First-principles data

Q: What does BEEF-vdW give for Al2 As1 Bi1 Te4 (space group P2/m)?
A: The density of states within about 0.2 eV of the Fermi level is 0.431 states/eV per atom.